Simulation summary

Ta6NbN7 [Amm2], neutral N interstitial, 28-atom cell | DFT (PBEsol) | DOS within ~0.4 eV of E_F: 0.163 states/eV per atom
In5AlP3As3 [P1] | hybrid DFT (HSE06) | calculated maximum bandgap in the neighbourhood of the Fermi energy: 1.271 eV | calculated occupied-unoccupied gap: 1.271 eV
MnFe2Ga [Immm], (010) surface, 6.0 Å film | hybrid DFT (HSE06) | DOS within ~0.2 eV of E_F: 0.292 states/eV per atom | spin polarization P close to the Fermi level: -1.30 % | maximum local spin moment: 4.081 μ_B
Ce2TeSeF2 [P4mm] | DFT (PBEsol) | DOS within ~0.4 eV of E_F: 2.293 states/eV per atom | spin polarization P close to the Fermi level: 88.25 % | maximum local spin moment: 0.950 μ_B | mixing energy relative to CeTeF and CeSeF in the P4/nmm structure: 25.95 meV/atom
Mg14GaSn [P-6m2, No. 187], Va_Mg× defect (next to 12 Mg), simulation box of 32 atoms | DFT-LDA | DOS within ~0.4 eV of E_F: 0.427 states/eV per atom
TiV2Mo, film, in (110) orientation,, about 9 Å thick, with tantalum in place of the outermost titanium | HISS | DOS within ~0.2 eV of E_F: 0.842 states/eV per atom
Mg14YMn [P-6m2], neutral Mg vacancy (next to 10 Mg and 2 Y), 32-atom cell, from the pure elements | hybrid DFT (HSE06) (remark: doubtful: it includes the strain energy of another functional's geometry) | defect formation energy: 0.9 eV
hexagonal titanium diboride, In_Ti defect, 1/8 substitution | rMS-RPBEl | substitution energy: 6.6 eV
Pt4CoCuAl6 [I4/mmm, No. 139] | DFT (r2SCAN) | ρ_calc: 10.79 g/cc | mean distance to the closest neighbouring atom: 2.571 Å | lattice parameter a: 4.310 Å | unit-cell edge length c: 17.63 Å | average nearest-neighbor distance around Co (CN = 8): 2.547 Å | average nearest-neighbor distance around Cu (CN = 8): 2.547 Å
(100) BaCo2Ga5 surface [Immm, No. 71], slab thickness = 8.1 Å | DFT (r2SCAN) | mean distance to the closest neighbouring atom: 2.470 Å | film thickness measured between the outermost atomic centers: 6.721 Å | shortest interatomic distance d_min: 2.258 Å
Co3NiO8 [R-3m, No. 166] | r²SCAN+rVV10 | lattice parameter a: 5.558 Å | unit-cell edge length c: 13.03 Å
Y4Ni3Ga [Pmm2, No. 25] | DFT (PBEsol) | average volume per atom: 20 Å^3/atom
(11-20) MgCd3STe3 surface [R3m, No. 160], slab thickness = 8.9 Å | DFT (PBEsol) | calculated E_g (direct): 1.640 eV
(100) CaCu2Al2 surface [P4/nmm, No. 129], slab thickness = 4.1 Å | DFT (r2SCAN) | surface energy γ: 1.2 J/m2
ordered MoSe1.5Te0.5 [Pm, No. 6], two-dimensional (2D) nanosheet, number of layers: 1 | r²SCAN+D3(BJ) (remark: doubtful) | electron affinity (EA): 5.3 eV
Pd2ZnIn [Fm-3m, No. 225] | hybrid DFT (HSE06) | DOS within ~0.4 eV of E_F: 0.273 states/eV per atom
orthorhombic perovskite barium metatitanate, Cd_Ti defect, Cd doping level: 12.5% | DFT (r2SCAN) (remark: doubtful: the moment doesn't fit the electron count, so bands are partly filled on this k-mesh) | total spin magnetic moment of the cell: 1.554 μ_B | maximum local spin moment: 0.118 μ_B
(010) Y2RhSi2 surface [C2/m, No. 12], slab thickness = 6.3 Å | DFT (PBEsol) | DOS within ~0.2 eV of E_F: 0.845 states/eV per atom
PbMnBr4 [P2/m, No. 10], two-dimensional (2D) nanosheet, 3L | HISS | calculated energy gap: 4.1 eV
Ca4ZnAl [P4/mmm], (110) surface, 7.8 Å film | DFT (PBEsol) | surface energy γ: 0.7 J/m2
MnIr3Al2 [P-3m1, No. 164] | DFT-LDA | magnetic moment: 0.7 μB/atom
Zr6Co3RuSn6 [P-6] | PET-OMat-S (machine-learned potential) | Voigt–Reuss–Hill shear modulus: 47.37 GPa | polycrystalline Young's modulus (Hill): 124.5 GPa | Γ-point frequency of the computational cell's topmost phonon branch: 210.8 cm^-1 | mixing energy relative to Zr3Co2Sn3 and Zr3Ru2Sn3 in the P-62m structure: 2.578 meV/atom | Voigt-Reuss-Hill Poisson ratio ν_VRH: 0.315 | longitudinal sound velocity v_l (polycrystalline): 4.639 km s⁻¹
Fe11Co [P-6m2, No. 187] | SevenNet-l3i5 (machine-learned potential) | Voigt–Reuss–Hill shear modulus: 104.2 GPa | polycrystalline Young's modulus (Hill): 260.7 GPa | elastic stiffness coefficient c11: 346.9 GPa | elastic stiffness coefficient c12: 181.6 GPa | elastic stiffness coefficient c13: 44.14 GPa | elastic stiffness coefficient c33: 351.9 GPa
NaBaTa2O6 [Cmmm], neutral Na-on-Ta antisite, 30-atom cell | DFT (r2SCAN) | DOS within ~0.4 eV of E_F: 0.510 states/eV per atom